First-principles data

ωB97M-V/SMD//B3LYP-D4 predicts that the aqueous cleavage of the Si-N bond of Si(NH2)2-NH in the ring Si(NH2)2NH(SiH2NH)3 (a cluster model of silicon nitride) by acid hydrolysis with H3O⁺ (3 further explicit waters, etchant at 1 mol/L, an alternative to the lowest path found, associative path) (remark: this method missed its lab check; ωB97M-V's Si-N barriers are far below those from measured etch rates) has a Gibbs free energy barrier at 25 °C (largest rise from the reactants or any preceding minimum) of 70.3 kJ mol⁻¹.
PBE0-D3(BJ)/SMD//B3LYP-D4 predicts that HF2⁻-mediated Si–O bond scission in the SiO2 model cluster Si(OSiH3)F2-OSiH3 in water (6 further explicit waters, etchant at 1 mol/L, associative path) (remark: this method missed its lab check) has a Gibbs free energy barrier at 25 °C (largest rise from the reactants or any preceding minimum) of 41.9 kJ mol⁻¹ and a log10 of the Eyring rate constant per bond (s⁻¹) at 25 °C and 1 M etchant of 5.4.
ωB97M-V/SMD//B3LYP-D4 gives the reaction of TiF3–OTi(OH)3 (model compound for TiO2) with HF and the H3O⁺ ion that cleaves the Ti–O linkage in water (3 further explicit waters, etchant at 1 mol/L, its parts already together, a path on which the metal first binds the new group) (remark: this method missed its lab check; the metal has fewer neighbors than in many solids, so may react far more easily than its film; the metal may hold too few waters; ωB97M-V's barriers on metals are below measured ones; forms with a further bridge, which can be much lower, were left out) a Gibbs free energy barrier at 25 °C (largest rise from the reactants or any preceding minimum) of 49.9 kJ mol⁻¹ and a decadic logarithm of the Eyring–Polanyi rate per bond in s⁻¹ at 25 °C with the pre-formed etchant complex at 1 mol dm⁻³ of 4.1.
PBE0-D3(BJ)/SMD//B3LYP-D4 predicts that the Si–O cleavage reaction Si(OSiH3)(CH3)2–OSiH3 + HF2⁻ + NH4⁺ in water (cluster model of low-κ OSG) (3 further explicit waters, etchant at 1 mol/L, its parts already together, an alternative to the lowest path found, associative path) (remark: this method missed its lab check) has a Gibbs free energy barrier at 25 °C (largest rise from the reactants or any preceding minimum) of 88.9 kJ mol⁻¹.
ωB97M-V/SMD//B3LYP-D4 predicts that the aqueous cleavage of the Ge-Ge bond of GeH-Ge at a corner of a ten-atom cage cut from germanium and capped with H, as on a (111) face (a cluster model of germanium) by water (3 further explicit waters, in pure water, direct path with no adduct) (remark: this method missed its lab check; rough, as its top isn't a saddle; ωB97M-V's barriers for Ge and SiGe are far above those from measured etch rates) has a Gibbs free energy barrier at 25 °C (largest rise from the reactants or any preceding minimum) of 162.0 kJ mol⁻¹ and a log10(k_Eyring/s⁻¹) per bond at 25 °C in pure water of -15.6.
PBE0-D3(BJ)/SMD//B3LYP-D4 gives the aqueous cleavage of the Si-Si bond of Si(SiH3)F2-SiH3 (a cluster model of silicon) by water (2 further explicit waters, in pure water, associative path) (remark: this method missed its lab check) a Gibbs free energy barrier at 25 °C (largest rise from the reactants or any preceding minimum) of 92.3 kJ mol⁻¹ and a log10(k_Eyring/s⁻¹) per bond at 25 °C in pure water of -3.4.
PBE0-D3(BJ)/SMD//B3LYP-D4 gives HF-induced Si–C bond scission in Si(OH)3–CH3 (low-k OSG cluster model) in water (4 further explicit waters, etchant at 1 mol/L, a second alternative to the lowest path found, dissociative path) (remark: this method missed its lab check; rough, as a constrained structure stands in for a saddle) a Gibbs free energy barrier at 25 °C (largest rise from the reactants or any preceding minimum) of 173.7 kJ mol⁻¹.
PBE0-D3(BJ)/SMD//B3LYP-D4 predicts that the aqueous cleavage of the Y-O bond of Y(OH)2(H2O)-OY(OH)2(H2O) (a cluster model of Y2O3) by H2O2 (keeping its O-O bond) (3 further explicit waters, etchant at 1 mol/L, an alternative to the lowest path found, a path on which the metal first binds the new group) (remark: this method missed its lab check; the metal has fewer neighbors than in many solids, so may react far more easily than its film; the metal may hold too few waters; ωB97M-V's barriers on metals are below measured ones; forms with a further bridge, which can be much lower, were left out) has a Gibbs free energy barrier at 25 °C (largest rise from the reactants or any preceding minimum) of 41.2 kJ mol⁻¹.
ωB97M-V/C-PCM//B3LYP-D4 predicts that the aqueous-phase reaction Si(OH)3-Si(GeH3)3 + HF2⁻ (Si–Si cleavage, SiGe cluster model) (3 further explicit waters, etchant at 1 mol/L, associative path) (remark: this method missed its lab check) has a Gibbs free energy barrier at 25 °C (largest rise from the reactants or any preceding minimum) of 51.7 kJ mol⁻¹ and a log10 of the Eyring rate constant per bond (s⁻¹) at 25 °C and 1 M etchant of 3.7.
ωB97M-V/C-PCM//B3LYP-D4 predicts that the reaction of Y(OH)F(H2O)–OY(OH)2(H2O) (model compound for Y2O3) with HF and the H3O⁺ ion that cleaves the Y–O linkage in water (3 further explicit waters, etchant at 1 mol/L, its parts already together, an alternative to the lowest path found, a path on which the metal first binds the new group) (remark: this method missed its lab check; the metal has fewer neighbors than in many solids, so may react far more easily than its film; the metal may hold too few waters; ωB97M-V's barriers on metals are below measured ones; forms with a further bridge, which can be much lower, were left out) has a Gibbs free energy barrier at 25 °C (largest rise from the reactants or any preceding minimum) of 80.6 kJ mol⁻¹.
PBE0-D3(BJ)/SMD//B3LYP-D4 gives the aqueous oxidation of the Ge-Si bond of GeH(OH)2-SiH3 (a cluster model of SiGe) by H2O2 with HCl (3 further explicit waters, etchant at 1 mol/L, its parts already together, multistep oxidation) (remark: this method missed its lab check; ωB97M-V's barriers for Ge and SiGe are far above those from measured etch rates) a Gibbs free energy barrier at 25 °C (largest rise from the reactants or any preceding minimum) of 68.3 kJ mol⁻¹ and a decadic logarithm of the Eyring–Polanyi rate per bond in s⁻¹ at 25 °C with the pre-formed etchant complex at 1 mol dm⁻³ of 0.8.
ωB97M-V/SMD//B3LYP-D4 gives the aqueous cleavage of the Al-N bond of Al(OH)F(H2O)-NHAl(OH)2(H2O) (a cluster model of AlN) by H3PO4 (3 further explicit waters, etchant at 1 mol/L, a path on which the metal first binds the new group) (remark: this method missed its lab check; rough, as its top isn't a saddle; the metal has fewer neighbors than in many solids, so may react far more easily than its film; the metal may hold too few waters; ωB97M-V's barriers on metals are below measured ones; forms with a further bridge, which can be much lower, were left out) a Gibbs free energy barrier at 25 °C (largest rise from the reactants or any preceding minimum) of 68.1 kJ mol⁻¹ and a log10 of the Eyring rate constant per bond (s⁻¹) at 25 °C and 1 M etchant of 0.9.
ωB97M-V/C-PCM//B3LYP-D4 gives the aqueous Si(OH)F2-OSiH3 + H3PO4 reaction (Si–O cleavage, SiO2 cluster model) (no further explicit waters, etchant at 1 mol/L, associative path) (remark: this method missed its lab check) a Gibbs free energy barrier at 25 °C (largest rise from the reactants or any preceding minimum) of 53.1 kJ mol⁻¹ and a log10 of the Eyring rate constant per bond (s⁻¹) at 25 °C and 1 M etchant of 3.5.
LC-ωPBE-D3(BJ)/SMD//B3LYP-D4 predicts that the aqueous oxidation of the Si-Ge bond of Si(OH)3-Ge(SiH3)3 (a cluster model of SiGe) by HO2⁻ (3 further explicit waters, etchant at 1 mol/L, an alternative to the lowest path found, multistep oxidation) (remark: this method missed its lab check; ωB97M-V's barriers for Ge and SiGe are far above those from measured etch rates) has a Gibbs free energy barrier at 25 °C (largest rise from the reactants or any preceding minimum) of 51.8 kJ mol⁻¹.
ωB97M-V/C-PCM//B3LYP-D4 gives NH3-assisted hydrolysis of the Si–O bond in the SiO2 cluster model Si(OSiH3)3-OSiH3 in aqueous solution (3 further explicit waters, etchant at 1 mol/L, associative path) (remark: this method missed its lab check) a Gibbs free energy barrier at 25 °C (largest rise from the reactants or any preceding minimum) of 76.3 kJ mol⁻¹ and a log10 of the Eyring rate constant per bond (s⁻¹) at 25 °C and 1 M etchant of -0.6.
r2SCAN-D4/SMD//B3LYP-D4 gives the aqueous cleavage of the Si-O bond of Si(OSiH3)(CH3)2-OSiH3 (a cluster model of a low-k organosilicate) by H2F3⁻ (3 further explicit waters, etchant at 1 mol/L, associative path) (remark: this method missed its lab check; a lower path may exist) a Gibbs free energy barrier at 25 °C (largest rise from the reactants or any preceding minimum) of 72.4 kJ mol⁻¹ and a log10 of the Eyring rate constant per bond (s⁻¹) at 25 °C and 1 M etchant of 0.1.